compound & space group & system & method & result \\
\hline
MgGeO3 & C2/m & (001) surface, 11.5 Å film & DFT (r2SCAN) & VBM depth below vacuum 6.62 eV \\
Sr2Cu6P5 & I4/mmm & (101) surface, 12.2 Å film & DFT (PBE) & work function 3.97 eV \\